DFT-r2SCAN predicts that Hf2PdH2 (space group #139) has an interband contribution to ε2 at 0.5 eV of 42, an interband contribution to ε2 at 0.75 eV of 31, an interband contribution to ε2 at 1 eV of 22, an interband contribution to ε2 at 1.25 eV of 19, an interband contribution to ε2 at 1.5 eV of 11 and an interband contribution to ε2 at 2 eV of 9.0.
DFT-r2SCAN predicts that Nb4InC2Se (space group #187) has an interband contribution to ε2 at 0.5 eV of 50, an interband contribution to ε2 at 0.75 eV of 60, an interband contribution to ε2 at 1 eV of 37, an interband contribution to ε2 at 1.25 eV of 28, an interband contribution to ε2 at 1.5 eV of 22 and an interband contribution to ε2 at 2 eV of 16.
r2SCAN+rVV10 predicts that Y4Sb2TeSe (space group #10) has an interband contribution to ε2 at 3 eV of 8.3 and an interband contribution to ε2 at 5 eV of 9.2.
DFT-r2SCAN predicts that CaMg3Pd (space group #65) has an interband contribution to ε2 at 3 eV of 3.8 and an interband contribution to ε2 at 5 eV of 3.1.